{"formula": "triclinic Al3 B3 Na1 O12 Rb5", "sg": "P1", "xc": "DFT (r2SCAN)", "mean atomic volume [Å³ per atom]": 15.8}